We ran r2SCAN+U on FeInTeO₆ (space group P4₂nm, tetragonal) and found that its largest sphere-integrated spin magnetic moment is 4.05 Bohr magnetons and its energy of the lowest competing magnetic order relative to the lowest altermagnetic order is -9.5 meV per magnetic atom.

When Gd2Ti3Ge4 (space group Pnma) is calculated with DFT (r2SCAN), the electric field gradient (EFG) V_zz at gadolinium nuclei is 4.42 ×10²¹ V/m², the (V_xx − V_yy)/V_zz at the Gd site is 0.46, the Gd quadrupolar coupling magnitude is 136 MHz and the highest nuclear quadrupole resonance frequency of gadolinium is 70.2 MHz.

We ran DFT (r2SCAN) on Ta₂W₃Mo intermetallic (space group Cmmm, orthorhombic) and found that its bare conduction-electron plasma energy E_p is 6.90 eV, its lowest bare plasma energy over all polarisations is 6.66 eV, its plasmonic quality factor −ε_1/ε_2 at 633 nm is 0.22, its absorptance averaged over the solar spectrum in the opaque limit is 36 %, its luminous transmittance of a 10 nm thick film is 21 % and its hyperbolic spectral bandwidth Δ(ħω) is 0.00 eV.

When the zirconium carbide Zr₃C₂ (space group Fddd, orthorhombic) is calculated with DFT (r2SCAN), the ΔE_f is -0.89 eV per atom.

When Co₃Ga₂Al₂ intermetallic (space group R-3m, rhombohedral) is calculated with DFT (r2SCAN), the ΔE_f is -0.30 eV per atom.

We ran r2SCAN+rVV10 on the potassium dysprosium manganese selenide KDyMnSe₃ (space group Cmcm, orthorhombic) and found that its electric field gradient (EFG) V_zz at potassium nuclei is -0.125 ×10²¹ V/m², its (V_xx − V_yy)/V_zz at the K site is 0.29, its K quadrupolar coupling magnitude is 0.182 MHz, its highest nuclear quadrupole resonance frequency of potassium is 0.092 MHz, its electric field gradient (EFG) V_zz at manganese nuclei is -3.10 ×10²¹ V/m² and its (V_xx − V_yy)/V_zz at the Mn site is 0.07.

When Ti6FeSi2 (space group P-62m) is calculated with DFT (r2SCAN), the mean Bader atomic volume of titanium is 11.8 Å3, the mean Bader atomic volume of iron is 20.3 Å3 and the mean Bader atomic volume of silicon is 22.8 Å3.

We ran r2SCAN+U on Na2Np2O7 (space group P21/c) and found that its NN Np–O separation is 1.83 Å and its NN Na–O separation is 2.45 Å.

When Ni₄PtCu intermetallic (space group Cmmm, orthorhombic) is calculated with DFT (r2SCAN), the NN Ni–Ni separation is 2.44 Å and the NN Pt–Cu separation is 2.54 Å.

When lithium (Li) (space group Fm-3m, cubic) is calculated with DFT (r2SCAN), the mean Bader atomic volume of lithium is 5.0 Å3.

When the scandium zirconium germanide ScZrGe₂ (space group Amm2, orthorhombic) is calculated with DFT (r2SCAN), the cell volume per atom is 18.9 Å³/atom.

We ran hybrid DFT (HSE06) on SnF2 (space group Cc) and found that its calculated band gap is 4.02 eV.

When Na₂TeI₆ (space group R-3, rhombohedral) is calculated with r2SCAN+rVV10, the effective hole mass parallel to the ab plane is 2.9 m0 and the c-axis hole effective mass is 1.5 m0.

We ran DFT (r2SCAN) on Sc2ZrAlO (space group P4/mmm) and found that its Sc 3d PDOS per atom integrated over occupied states is 1.8, its scandium 3d band centre (filled states only, Fermi level at zero) is -2.16 eV, its Zr 4d PDOS per atom integrated over occupied states is 3.2, its zirconium 4d band centre (filled states only, Fermi level at zero) is -1.89 eV, its Al 3p PDOS per atom integrated over occupied states is 2.6 and its aluminum 3p band centre (filled states only, Fermi level at zero) is -2.34 eV.

When Y₂PdSn intermetallic (space group P2₁/m, monoclinic) is calculated with DFT (r2SCAN), the N(E_F) is 0.24 per eV per atom.

We ran r2SCAN+rVV10 on SiAs₂Te₄ (space group R-3m, rhombohedral) and found that its ratio of bulk modulus to shear modulus is 1.36, its compressional wave velocity is 3.61 km/s, its sound velocity v_T (shear mode) is 2.20 km/s, its average sound speed v_avg is 2.43 km/s, its Debye temp. is 242 K and its minimal lattice thermal conductivity (k_min) is 0.50 W m-1 K-1.

When CaMg₂Ag₄Zn intermetallic (space group R-3m, rhombohedral) is calculated with DFT (r2SCAN), the optical dielectric constant (real part, 633 nm) is -15 and the optical dielectric constant (imaginary part, 633 nm) is 9.9.

When LaY2Ru (space group Cmcm) is calculated with DFT (r2SCAN), the normalized volume derivative of the magnetic moment, (V/M)(dM/dV) is 2.32 and the hydrostatic bulk modulus is 42.9 GPa.

When Ba4RhPd (space group P21/c) is calculated with DFT (r2SCAN), the ΔE_f is -0.32 eV per atom.

We ran r2SCAN+rVV10 on Li₃CuAt₄ (space group I-42m, tetragonal) and found that its energy separation between the two highest valence bands is 0.00 eV.

We ran r2SCAN+rVV10 on MgBi2 (space group P4/nmm) and found that its reflectance dip wavelength is 480 nm and its dip reflectance is 55 %.

When the erbium cobalt silicide ErCoSi (space group Pnma, orthorhombic) is calculated with DFT (r2SCAN), the N(E_F) is 0.65 per eV per atom.

We ran DFT (r2SCAN) on the francium thallium scandium fluoride Fr₂TlScF₆ (space group Fm-3m, cubic) and found that its Bader partial charge averaged over Fr sites is 0.93 e, its Bader partial charge averaged over Tl sites is 0.87 e, its Bader partial charge averaged over Sc sites is 2.22 e and its Bader partial charge averaged over F sites is -0.83 e.

We ran DFT (r2SCAN) on Rb4Np3PuO12 (space group Fmmm) and found that its cell volume per atom is 16.2 Å³/atom.